the nitrogen dangling bond (two silicon neighbors) with added hydrogen close to the interface between Si2N2O and (001) silicon (in the amorphous Si2N2O, 4.6 Å away from interface 1) was studied in DFT-HSE06 (remark: one site in one model), where its net spin moment (charge state 0) equals 0.00 μB.
Within binary-encounter-Bethe (BEB) theory on Hartree-Fock orbitals with an ωB97M-V threshold, gaseous SiF3(NMe2) (name: (dimethylamino)trifluorosilane) (remark: not checked against measurements) is found to have a total electron-impact ionization cross section at 10 eV of 0.0548 Å², a total electron-impact ionization cross section at 12 eV of 0.310 Å², a total electron-impact ionization cross section at 15 eV of 0.700 Å², a total electron-impact ionization cross section at 20 eV of 2.27 Å², a total electron-impact ionization cross section at 30 eV of 6.07 Å² and a total electron-impact ionization cross section at 50 eV of 9.98 Å².
Within PBE0-D3(BJ)//ωB97X-D3(BJ), ZrCl3(NSi2H6)(g) dissociating to ZrCl3(g) and NSi2H6(g) (remark: not checked against measurements) is found to have a bond dissociation energy at 0 K of 4.54 eV.
Within r2SCAN+rVV10, a polar o-phase (Pca21) Hf0.5Zr0.5O2 (010) film with 6 layers of metal ions and vacuum on both sides (c-axis polarization, alternating hafnium and zirconium planes, NH3 uptake of 1 per 27 Å² per side) (remark: not checked against measurements) is found to have a spacing between cation layers 1 and 2 (counted from the surface, mean of both faces) of 2.273 Å, a spacing between cation layers 2 and 3 (counted from the surface, mean of both faces) of 2.701 Å and a spacing between cation layers 3 and 4 (counted from the surface, mean of both faces) of 2.328 Å.
Within DFT-r2SCAN, a vacancy on the Si sublattice (V_Si) in hafnon (hafnium silicate) (μ_tot(q = 0) = 2 μB, μ_tot(q = -1) = 1 μB) (remark: the same atoms are lower as another defect; such values missed their lab check) is found to have an emission width at 0 K (electron capture at charge 0) of 0.63 eV.
Within r2SCAN-D4//ωB97X-D3(BJ), the gas-phase electron-impact dissociative ionization e + MoF2Cl2 → MoF2Cl⁺ + Cl + 2e (remark: not checked against measurements) is found to have a thermochemical threshold energy at 0 K of 12.62 eV.
Within scalar-relativistic r2SCAN, the Pb + Bi system (two neutral atoms in free space) (lowest-lying state found, unrestricted orbitals) is found to have an expectation value of S² (0.45 Å apart) of 0.75, an expectation value of S² (0.5 Å apart) of 3.76, an expectation value of S² (0.6 Å apart) of 0.76, an expectation value of S² (0.7 Å apart) of 3.76, an expectation value of S² (0.8 Å apart) of 3.76 and an expectation value of S² (0.9 Å apart) of 1.55.
Within r2SCAN-D4//ωB97X-D3(BJ), the precursor complex in the gas-phase ligand metathesis of RhCl(CO)2 with BH3 giving RhH(CO)2 and BH2Cl (S = 0) (remark: not checked against measurements) is found to have an enthalpy at 298 K relative to the separated reactants of -94.0 kJ/mol.
Within rev-vdW-DF2, Ru(EtCp)2 adsorbed on Co(0001), with a full layer of H in fcc hollows (not dissociated, surface concentration 1.19E14 cm-2) (remark: not checked against measurements; a dense layer's value rather than a lone molecule's) is found to have an adsorption energy (negative if bound) of -0.89 eV.
H2PO4⁻-mediated Si–O bond scission in the SiO2 model cluster Si(OSiH3)2F-OSiH3 in water (explicit solvation by 3 further H2O, 1 mol dm⁻³ etchant, associative mechanism as an alternative to the lowest route found) was studied in PBE0-D3(BJ)/SMD//B3LYP-D4 (remark: this method missed its lab check), where its Gibbs energy barrier at 25 °C (largest rise from the reactants or any minimum reached first) equals 51.4 kJ/mol.
Within ωB97M-V//r2SCAN+rVV10, the ligand transfer F* + AlH(CH3)2 → H* + AlF(CH3)2, which hands H to a top Hf atom (originally bonded to 5 F and 3 O) on HfO2(-111) (monoclinic, fluorinated surface, 18.3 F/nm²) (periodic surface cell, 1.31 nm² in area) (remark: not checked against measurements; other bonds change too; the starting site has a lower form; the surface is metastable, as it has a lower form) is found to have a reaction energy (from the separated reactants to the separated products) of 0.02 eV, a reaction energy (from the separated reactants to the adsorbed products, before desorption) of -2.44 eV and a desorption energy of the gaseous product of 2.46 eV.
Li2CdSn (Fm-3m) (r²SCAN geometry) was studied in LAK + Boltzmann transport with a constant relaxation time (remark: the same calculation in r2SCAN missed its lab check on Hall coefficients for a constant mean free path; the lattice has imaginary phonons at 295 K in one or more functionals; the mean Hall coefficient's sign depends on the scattering that is assumed), where its ordinary weak-field Hall coefficient at 295 K (negative if electron-like) equals -0.870 ×10⁻¹⁰ m³/C.
Within DFT (LDA), wurtzite AlN co-doped with Mg (25% of cation sites) and Ta (12.5% of cation sites) (no applied stress, one SQS realization with cell contents Al30Mg12Ta6N48) is found to have a longitudinal sound speed along c at open circuit of 7.73 km/s.
Within PBEsol on HSE06 geometries, the H interstitial neighboring a substitutional Au dopant (H_i–Au_Si) in silicon (Si) (charge 0, spin 1, about Cs symmetry, nucleus: Si with 1 H at 1.69 Å, 3 Si at 2.33 to 2.35 Å and 1 Au at 2.55 Å, 2.55 Å from the atom with the most spin) (remark: the ground state is unsure) is found to have a net spin on the atom (in its Voronoi cell) of 0.086 electrons.
The reaction Hf(NMe2)4 → Hf(NMe2)3* + NMe2* (Hf(NMe2)4 = tetrakis(dimethylamido)hafnium) at a full inhibitor layer of butylphosphonic acid (bound by BuPO3H2 + OH* → PC4H10O3* + H2O; 5.6 per nm²) on Cu2O(100) surface bearing 5.6 bridging OH groups per nm², representing the native oxide of copper (cell footprint 1.43 nm², gas pressure set to 10 Pa) was studied in transition-state theory on optB88-vdW//r2SCAN+rVV10 (remark: not checked against measurements; a surface atom is drawn up, over an unknown barrier; an inhibitor lifts off the surface, over an unknown barrier; from a constrained structure, not a true saddle; includes a rearrangement of the surface; its electronic state is in doubt; the final products' energy is unknown; with estimated vibrations), where its log10 of the net rate per site in s⁻¹, ignoring competing reactions (150 °C) equals -69.1, its log10 of the net rate per site in s⁻¹, ignoring competing reactions (250 °C) equals -56.8 and its log10 of the net rate per site in s⁻¹, ignoring competing reactions (350 °C) equals -48.5.
the gas-phase dissociative electron attachment e⁻ + Si(tBu)F2 → SiF2 + tBu⁻ was studied in r2SCAN-D4//ωB97X-D3(BJ) (remark: not checked against measurements), where its thermochemical threshold energy at 0 K equals 1.70 eV.
Within HSE06 on r2SCAN geometries, a Zn atom (bonded to 3 O; to 4 O without the defect; 1.66 Å from the defect) at an O vacancy (charge 0; the missing O was bonded to 1 In and 3 Zn; nearest metals Zn at 1.7 Å, Zn at 1.8 Å, Zn at 2.1 Å, In at 2.2 Å and Zn at 2.9 Å) in In-Zn-O in the amorphous phase (In:Zn at. ratio 1:5) (remark: such values missed their lab check; a learned potential made the glass; it may ionize in a larger cell) is found to have a quadrupole coupling C_Q of ⁶⁷Zn of -9.4 MHz.
Within DFT-r2SCAN, erbium-doped zinc blende GaN, 8.33 at.% on the cation sublattice (no applied stress, one SQS realization with cell contents Ga44Er4N48) (remark: the same calculation in HSE06 missed its lab check; 4f levels left out) is found to have a computed band gap (counting any defect levels) of 2.23 eV.
Within DFT (LDA), rock salt Al0.75Sc0.25N with Gd on 4.17% of the cation sites (stress-free, one quasi-random Al34Sc12Gd2N48 cell) (remark: not checked against measurements) is found to have a lattice constant a of 4.188 Å.
Mo(CH2CHCHCH2)2* dissociation to Mo(CH2CHCHCH2)(CH2CHCHCH)* + H* at the (110) surface of molybdenum was studied in optB88-vdW//rev-vdW-DF2 (remark: the same calculation in rev-vdW-DF2 missed its lab check; the barrier may be far too high, as the path may not begin at the reactant's lowest pose), where its activation barrier from the adsorbed reactant equals 0.95 eV.
Within DFT-r2SCAN, amorphous indium zinc oxide (1:1 In:Zn) with one O replaced by N (on a threefold-coordinated O site with Zn (1.86, 1.88 Å) and In (2.07 Å) neighbors in the pristine host) (remark: a learned potential made the glass; not checked against measurements, and a related check on crystals missed; one site in one model) is found to have a transition level above valence band (+1/-1) of 0.46 eV.
Within r2SCAN+rVV10, a zero-bias MIM junction of FE Hf0.5Zr0.5O2(001) (Pca2_1) with Mo(110) on both sides (8 cation planes thick, ordered alloy, bcc Mo strained to fit the film, abrupt single-domain model, polarization counted from cubic fluorite, with Nb in place of all the outermost cations and 1/2 O added for each outermost cation at its top interface, polarized toward the top interface, planes counted from the interface that the polarization points away from) (remark: not checked against measurements) is found to have a density of states at the Fermi level in cation plane 7 of 0.013 per eV per cation and a density of states at the Fermi level in cation plane 8 of 0.36 per eV per cation.
Within DFT-r2SCAN, the Σ21 (4-21)[11-2] symmetric tilt grain boundary in CsCl-type NiAl (remark: not checked against measurements) is found to have a grain boundary energy of 1.264 J/m² and an excess volume per area of 0.38 Å.
the gas-phase reaction MgCl(NiPr2) → MgCl + NiPr2 was studied in a collision-limit estimate on PBE0-D3(BJ) (remark: not checked against measurements), where its log10 of an upper bound on the high-pressure rate constant in s⁻¹ (200 °C) equals -12.5, its log10 of an upper bound on the high-pressure rate constant in s⁻¹ (300 °C) equals -7.1 and its log10 of an upper bound on the high-pressure rate constant in s⁻¹ (400 °C) equals -3.3.
Within LAK on r2SCAN geometries, titanium-doped R3m InGaZnO4 with a dopant concentration of 3.1×10²¹ cm⁻³ (25% of the zinc sites) (crystalline, separate Ga and Zn layers, periodic dopants (q = 0), undoped r2SCAN cell, w/o SOC) (remark: the same calculation in HSE06 missed its lab check; dopant states pin the Fermi level, so the carrier count is an estimate) is found to have a rise of the absorption edge (undoped host with as many electrons in rigid bands) of 1.764 eV, an optical effective mass (undoped host with as many electrons in rigid bands) of 0.610 m_e and a unscreened plasma energy (undoped host with as many electrons in rigid bands) of 2.35 eV.
Within ωB97M(2)//PBE0-D3(BJ), the gas-phase reaction Hf(OMe)4 → Hf(OMe)3 + OMe (remark: not checked against measurements) is found to have a bond dissociation enthalpy at 298 K of 484.6 kJ/mol.
Within r2SCAN-D4//ωB97X-D3(BJ), the gas-phase insertion RhH(CO)4 + SiH2 → Rh(SiH3)(CO)4 (remark: the same calculation in ωB97M-V missed its lab check on activation energies; a lower saddle may exist) is found to have a transition-state enthalpy at 298 K (relative to the separated reactants, singlet path, step 2 of 2) of -99.5 kJ/mol.
Within DFT-HSE06, an In atom occupying an Al lattice site (In_Al) in sapphire (alumina) (charge -1, spin 1/2, about C3 symmetry, nucleus: O with 3 Al at 1.82 to 1.93 Å and 1 In at 2.34 Å, 2.34 Å from the atom with the most spin, mean of 3 alike) (remark: this charge is never the stable one) is found to have an isotropic ¹⁷O hyperfine coupling a of -32.1 MHz, an axial ¹⁷O hyperfine coupling b (A∥ = a + 2b) of -3.19 MHz, a quadrupole coupling eQVzz/h of ¹⁷O of 2.47 MHz, a field-gradient asymmetry η of 0.81, a net spin on the atom (in its Voronoi cell) of 0.024 electrons and a net s spin on the atom (in its PAW sphere) of 0.003 electrons.
Within rev-vdW-DF2 on r2SCAN+rVV10 geometries, one Ar atom in amorphous Si2N2O (at one cell's lowest site, centred 3.21 Å from the nearest atom of the undisturbed glass, closest contact Ar to O 3.23 Å) (remark: not checked against measurements; a learned potential made the glass) is found to have a solution energy (from the free gas, negative if bound) of -0.27 eV.
Within r2SCAN+rVV10, monoclinic P21/c Hf0.5Zr0.5O2 doped with 6.25% Ti on the cation sites (polar-phase (001) in-plane lattice, ε∥ = -3%, this phase in its lowest-energy epitaxial orientation, single quasirandom Hf15Zr15Ti2O64 supercell) is found to have a monoclinic angle of 97.6 degrees, a volume per cation site of 32.98 Å³ and a mean in-plane stress (positive if tensile) of -14.2 GPa.
Within r2SCAN+rVV10, h-BN-like Al0.75Sc0.25N with 8.33% La substitution on the cation sublattice, layers constrained to be planar (-1% biaxial strain relative to the wurtzite phase's (0001) plane, one Al32Sc12La4N48 SQS cell) is found to have an effective coordination number of N of 3.1 and a mean bond length of N of 1.870 Å.
the reaction Ru(cymene)(chd)* → Ru(cymene)* + chd* on Ru(0001) (chd: 1,3-cyclohexadiene, cymene: p-cymene) was studied in rev-vdW-DF2 (remark: this method missed its lab check; the path may rise further; only an estimate, as no saddle converged), where its activation barrier from the adsorbed reactant equals 1.13 eV and its energy of the transition state relative to the gas-phase reactant equals -0.70 eV.